crystal, space group, case, functional, remark, result
ordered Ge0.25Si0.75, P3m1, "+3% biaxial strain in the (0001) plane, other dimensions held", r²SCAN, -, "direction-averaged hole mass mh (harmonic mean) 0.188 m0; strain energy 25.71 meV atom⁻¹; average in-plane normal stress (+ tensile, − compressive) 6.280 GPa"
Ba2TiSnO6, P4/mmm, -0.8% biaxial strain in the (100) plane, GGA-PBE, doubtful, direction-averaged hole mass mh (harmonic mean) 1.198 m0